Computed values

Task: estimate the r2SCAN+U result for monoclinic VRa<sub>2</sub>F<sub>6</sub> (space group No. 14).
Answer: magnitude of the V spin magnetic moment with spin-orbit coupling 2.23 μ_B and total spin moment (SOC included) 3.00 μB per formula unit

Task: estimate the DFT (r2SCAN) result for BaAg2Ga (space group P63/mmc).
Answer: electron occupation of the 5p subshell per barium atom 6.0, Ba 5p-band center vs. E<sub>F</sub> (occupied states) -14.21 eV, electron occupation of the 4d subshell per silver atom 9.8, Ag 4d-band center vs. E<sub>F</sub> (occupied states) -5.09 eV, electron occupation of the 4s subshell per gallium atom 1.5 and Ga 4s-band center vs. E<sub>F</sub> (occupied states) -6.33 eV

Task: estimate the DFT (r2SCAN) result for Sr2PtCmO6 (space group P21/c).
Answer: electronic density of states at the Fermi level N(E<sub>F</sub>) 0.69 per eV per atom

Task: estimate the r2SCAN+rVV10 result for tetragonal CuY<sub>5</sub>Te<sub>4</sub> (space group No. 87).
Answer: Re ε<sub>r</sub> at 633 nm wavelength 2.2 and Im(ε) at 633 nm 7.5